Computed values

Crystal  Symmetry  Case  Functional  Remark  Fermi contact hyperfine coupling a_iso of ¹⁷O [MHz]  Axial component of the ¹⁷O hyperfine tensor, (A∥ − A_iso)/2 [MHz]
monoclinic hafnium oxide  No. 14  lutetium–vacancy defect pair (Lu_{Hf}–V_{O}), charge 0, spin 1/2, on the O site with 3 Hf at a mean 2.08 Å, about C1 symmetry, nucleus: O with 3 Hf at 2.05 to 2.11 Å, 2.11 Å from the atom with the most spin  r²SCAN on HSE06 geometries  in a test radical the isotropic part was over 25% off the all-electron value  -8.36  -3.48